We ran GGA-PBEsol on CsLuScCAs (Pmm2) and found that its volume per atom is 30.1 Å3/atom.
We ran r²SCAN on NaZnAs (P4/nmm) (+0.75% biaxial strain in the (001) plane) and found that its volume per atom is 20.4 Å3/atom.
When Ca2RuSnO6 (I4/m) is calculated with MACE-MPA-0 (machine-learned potential) (remark: not the ground state), the volume per atom is 12.5 Å3/atom.
We ran RPBE on Sr2TiN2F2 (I4/mmm) and found that its calculated Eg^dir is 0.512 eV.
When KScTi2O6 (P4/mmm) is calculated with GGA-PBE, the C44 is -0.68 GPa.
We ran GGA-PBE on MnPdCo2 (P4mm) and found that its volume per atom is 12.7 Å3/atom.
We ran GGA-PBEsol on Ge2BiSbS5 (Cm) (-1% uniaxial strain along [001]) and found that its strain energy is 0.710 meV per atom and its σ (uniaxial, tension positive) is -0.891 GPa.
In the lab, Fe0.6Ni0.4 (alloy, Fm-3m) shows a saturation moment per atom of 1.82 μB. When Fe3Ni2 (P4/mmm) is calculated with vdW-DF-cx, the net magnetic moment μ is 1.69 μ_B/atom.